DFT results

GW (G₀W₀@r²SCAN) predicts that rhombohedral LuBiB₂O₆ (space group R3̄) has a calculated bandgap of 5.92 eV.
r²SCAN predicts that BaI2·2H2O (space group C2/c) has a calculated density of 4.18 g cm⁻³, a formation energy ΔE_cp relative to the most competing phases of -6 meV/atom and a cohesive energy of the solid of 3.60 eV atom⁻¹. Measurements on it find a density of 4.205 g/cm³.